DFT results

## the reaction PtCl2(CO)* → PtCl2* + CO* on Si-terminated PtSi(011) (axes b < a < c)
harmonic transition-state theory on rev-vdW-DF2 results
remark: this method missed its lab check on barriers
log10(k1/s⁻¹), forward step, T = 200 °C: 1.5
log10(k1/s⁻¹), forward step, T = 300 °C: 3.7
log10(k1/s⁻¹), forward step, T = 400 °C: 5.3
log10 kb (s⁻¹ per site, unit coverages) at 300 °C: 6.4

## AlH(CH₃)(a) → AlH(a) + CH₃(a) at the Al-terminated RuAl(100) surface
harmonic transition-state theory on optB88-vdW//rev-vdW-DF2 results
remark: the same calculation in rev-vdW-DF2 missed its lab check on barriers
log10(k1/s⁻¹), forward step, T = 200 °C: 8.8
log10(k1/s⁻¹), forward step, T = 300 °C: 9.5
log10(k1/s⁻¹), forward step, T = 400 °C: 10.0
log10 kb (s⁻¹ per site, unit coverages) at 300 °C: 9.8